DFT results

r²SCAN gives Mn2Al3Ga3 in C222 (remark: doubtful: two programs disagree under PBEsol) a mixing energy relative to MnAl3 and MnGa3 in the I4/mmm structure of -3.201 meV/atom, a ν_VRH of 0.231 and a polycrystalline longitudinal sound velocity of 4.878 km/s.